When a freestanding 0.94-nm-diameter nanowire oriented along the [100] direction of PtAl₂ (Fm-3m) (24 atoms per repeat, as Al16Pt8) is calculated with r2SCAN, the fraction of bulk bonds broken in the ideal cut (bond cutoff 3.07 Å) is 27 % and the ratio of undercoordinated to total atoms Nuc/N_tot for the ideal bulk truncation is 75 %. When an O atom (bonded to 3 Ga; 3.80 Å from the defect) at an O vacancy (charge 0; the missing O was bonded to 3 Ga; nearest metals Ga at 1.5 Å, Ga at 1.7 Å, Ga at 1.9 Å, Ga at 3.6 Å and Ga at 3.6 Å) in amorphous InGaO_x (In/Ga = 1/5) is calculated with r2SCAN (remark: not checked against measurements; a learned potential made the glass; with the core hole its sign may differ), the initial-state O 1s core-level binding energy shift relative to the O average in the defect-free film is 0.49 eV and the initial-state contribution to the O 1s binding energy shift, referenced to the same atom with no defect present is -0.09 eV. We ran binary-encounter-Bethe (BEB) theory on G0W0 levels//ωB97X-D3(BJ) on gaseous TaI2 (name: tantalum diiodide) (remark: not checked against measurements; a ground state's spin is unsure) and found that its peak value of the total electron ionisation cross-section Q_ion is 17.2 Å² and its energy of the electron-impact ionisation cross-section maximum is 53 eV. When an extra O atom in amorphous VN (begun with parallel moments, in one cell, at the most stable site, with nearby atoms V 1.92, V 1.95, V 2.00, V 2.08 Å away) is calculated with PBEsol (remark: a learned potential made the glass), the wavenumber of the lowest of three localised oxygen modes in a rigid host is 454 cm-1, the median of the three oxygen vibration frequencies in the frozen-host approximation is 502 cm-1 and the O vib. freq. (highest of 3, fixed host) is 590 cm-1. When an In atom (bonded to 6 O; 3.91 Å from the defect) at an O vacancy (charge 0; the missing O was bonded to 3 In and 1 Ga; nearest metals In at 1.7 Å, Ga at 1.8 Å, In at 2.2 Å, In at 2.6 Å and Ga at 3.0 Å) in amorphous InGaO_x (In/Ga = 1/1) is calculated with r2SCAN (remark: not checked against measurements; a learned potential made the glass; with the core hole its sign may differ), the initial-state In 1s core-level binding energy shift relative to the In average in the defect-free film is -0.36 eV and the initial-state contribution to the In 1s binding energy shift, referenced to the same atom with no defect present is 0.15 eV. We ran a collision-limit estimate on PBE0-D3(BJ) on the gas-phase reaction Ti(C5Me5)H3 → Ti(C5Me5)H2 + H (remark: not checked against measurements; a structure keeps a stray imaginary mode) and found that its log10 k∞ (s⁻¹), upper bound, 200 °C is -8.1, its log10 k∞ (s⁻¹), upper bound, 300 °C is -3.7 and its log10 k∞ (s⁻¹), upper bound, 400 °C is -0.5. When AlI adsorbed on the (100) facet of NiAl with Al as the terminating layer is calculated with rev-vdW-DF2, the change in zero-point energy upon adsorption is 0.04 eV, the total net Bader charge summed over the adsorbate atoms is -0.11 e, the work function change upon adsorption at one adsorbate per 1.0 nm² is 0.84 eV and the highest harmonic vibrational frequency of the adsorbate is 393 cm-1. When the band of the bend of SiH bonded to three Ru (mixed with the antisymmetric stretch of H bonded to Ru and Si; symmetric stretch of H bonded to Ru and Si; the higher in wavenumber of 2 such; one mode per cell) at the reacting site before the step SiH3* → SiH2* + H* (earlier: SiH4 dissociates at its bond to H) on clean Ru(0001) (1.0 nm² cell) is calculated with r2SCAN+rVV10 (remark: such values missed their lab check in r2SCAN+rVV10; other bonds also changed, which the equation doesn't show), the harmonic frequency is 750 cm-1 and the harmonic band position after H → D exchange is 532 cm-1. We ran harmonic transition-state theory on RPBE//rev-vdW-DF2 on the decomposition of CH₃CH(CH₃)O* into CH₃CHCH₃* and O* over Si/Ti-terminated TiSi₂(131) in the C54 phase (lattice constants ordered a < b < c) and found that its lg(k_fwd/s⁻¹) at 200 °C is -0.2, its lg(k_fwd/s⁻¹) at 300 °C is 2.1, its lg(k_fwd/s⁻¹) at 400 °C is 3.7 and its log10 of the site-normalized backward rate constant in s⁻¹ at unit coverages, 300 °C is -1.9. We ran HSE06 on r2SCAN geometries on an O atom (bonded to 1 Ga and 3 Zn; 3.36 Å from the defect) at an O vacancy (charge +2; the missing O was bonded to 1 Ga and 3 Zn; nearest metals Zn at 1.7 Å, Zn at 2.4 Å, Ga at 2.4 Å, Zn at 3.0 Å and Ga at 3.3 Å) in amorphous In-Ga-Zn-O (In:Ga:Zn = 1:1:2) (remark: such values missed their lab check; a learned potential made the glass; includes a lasting rearrangement of the glass) and found that its ¹⁷O quadrupolar coupling constant C_Q is 4.07 MHz. When Pt_Al in Al₇BN₈ (Cm) (an ordered alloy, on the 4b site with 4 N neighbours at a mean 1.90 Å) is calculated with r2SCAN, the QTAIM charge of the Pt atom with the defect in the +2 charge state is 0.99 e, the QTAIM charge of the Pt atom with the defect in the +1 charge state is 0.87 e, the QTAIM charge of the Pt atom with the defect in the 0 charge state is 0.57 e, the QTAIM charge of the Pt atom with the defect in the -1 charge state is 0.20 e, the QTAIM charge of the Pt atom with the defect in the -2 charge state is -0.28 e and the QTAIM charge of the Pt atom with the defect in the -3 charge state is -0.75 e. When gaseous Hf(CF3)Cl3 (name: trichloro(trifluoromethyl)hafnium) is calculated with binary-encounter-Bethe (BEB) theory on G0W0 levels//ωB97X-D3(BJ) (remark: not checked against measurements), the peak value of the total electron ionisation cross-section Q_ion is 18.2 Å² and the energy of the electron-impact ionisation cross-section maximum is 83 eV. We ran HSE06 on a Si dangling bond (backed by two Si and one O) near the interface of SiO2 on Si(001) (1.2 Å into the Si from interface 1, total charge 0, reaction: Si• + NH3 → Si-NH2 + H) (remark: one path at one site in one model; the bonds that change differ from those named; the released atom ends up bonded, not free; only one step of a longer route, starting from an intermediate; the products have a lower arrangement; not checked against measurements) and found that its ETS − EFS is 0.38 eV. When Agᵢ in ZrB₂ (P6/mmm) is calculated with optB86b-vdW on r2SCAN geometries (remark: not checked against measurements; may not be converged with the cell's size; it pushes an atom of B off its site), the solution energy of Ag relative to bulk Ag is 9.48 eV. We ran LC-ωPBE-D3(BJ)/SMD//B3LYP-D4 on the aqueous cleavage of the Ge-O bond of Ge(GeH3)(OH)2-OGeH3 (a cluster model of germanium's native oxide) by HF with H3O⁺ (3 further explicit waters, etchant at 1 mol/L, its parts already together, associative path) (remark: this method missed its lab check; the change with temperature is unreliable) and found that its log10 of the pseudo-first-order Eyring rate constant per bond in s⁻¹ at 80 °C and 1 mol/L preassociated etchant is 7.1. When a single Zn adatom on the Os(0001) surface is calculated with transition-state theory on RPBE with r2SCAN+rVV10's prefactor (remark: the same calculation in r2SCAN+rVV10 missed its lab check on barriers), the hop frequency per pathway in the easiest direction at 25 °C is 4.1e+10 s⁻¹ and the hop frequency per pathway in the easiest direction at 100 °C is 9e+10 s⁻¹.